formula & functional & remark & base-10 logarithm of the per-site reverse rate constant in s⁻¹ at 300 °C and unit coverages \\
\hline
reaction 2 NH* → NH2* + N* on Hf/N-terminated HfN(100) & harmonic transition-state theory on rev-vdW-DF2 & this method missed its lab check on barriers; the program warned about an electronic state & 10.6 \\
loss of one H atom from adsorbed HCO to the Ru(10-15) surface, leaving CO* and H* & harmonic transition-state theory on r2SCAN+rVV10//rev-vdW-DF2 & the same calculation in rev-vdW-DF2 missed its lab check on barriers & 5.7 \\